Computed values

[r²SCAN] half-Heusler YbPdSb: electrons per atom (filled shells, Yb 5d) = 1.9, electrons per atom (filled shells, Yb 4f) = 13.5, band centre from the Fermi level (filled shells, Yb 4f) = -0.93 eV, electrons per atom (filled shells, Pd 4d) = 9.3, band centre from the Fermi level (filled shells, Pd 4d) = -2.97 eV, electrons per atom (filled shells, Sb 5s) = 1.4
[r²SCAN] Re4Al11 (P-1): electrons per atom (filled shells, Re 5d) = 6.5, band centre from the Fermi level (filled shells, Re 5d) = -2.52 eV, electrons per atom (filled shells, Al 3p) = 2.1, band centre from the Fermi level (filled shells, Al 3p) = -4.19 eV
[r²SCAN] epsilon-NiIn: electrons per atom (filled shells, Ni 3d) = 8.9, band centre from the Fermi level (filled shells, Ni 3d) = -1.79 eV, electrons per atom (filled shells, In 5s) = 1.2, band centre from the Fermi level (filled shells, In 5s) = -5.71 eV, electrons per atom (filled shells, In 5p) = 2.1, band centre from the Fermi level (filled shells, In 5p) = -3.39 eV
[r²SCAN] La5PtGe2 (#55): electrons per atom (filled shells, Ge 4s) = 1.4, band centre from the Fermi level (filled shells, Ge 4s) = -7.74 eV, electrons per atom (filled shells, Ge 4p) = 3.0, band centre from the Fermi level (filled shells, Ge 4p) = -1.57 eV
[r2SCAN+rVV10] Au4InBi2Sb (#139): electrons per atom (filled shells, Au 5d) = 9.6, band centre from the Fermi level (filled shells, Au 5d) = -4.72 eV, electrons per atom (filled shells, In 5s) = 1.6, band centre from the Fermi level (filled shells, In 5s) = -5.04 eV, electrons per atom (filled shells, In 5p) = 1.9, band centre from the Fermi level (filled shells, In 5p) = -3.64 eV
[r²SCAN] Y2CoAl8 (P4/mmm): electrons per atom (filled shells, Y 4d) = 2.7, band centre from the Fermi level (filled shells, Y 4d) = -2.55 eV, electrons per atom (filled shells, Co 3d) = 8.1, band centre from the Fermi level (filled shells, Co 3d) = -1.90 eV, electrons per atom (filled shells, Al 3p) = 2.1, band centre from the Fermi level (filled shells, Al 3p) = -3.33 eV
[r²SCAN] SrCa3Zn8 (R3m): electrons per atom (filled shells, Zn 3d) = 10, band centre from the Fermi level (filled shells, Zn 3d) = -7.27 eV
[r²SCAN] α-cristobalite SiO2 (P41212): electrons per atom (filled shells, Si 3p) = 0.9, band centre from the valence band top (filled shells, Si 3p) = -4.64 eV, electrons per atom (filled shells, O 2p) = 5.2, band centre from the valence band top (filled shells, O 2p) = -2.76 eV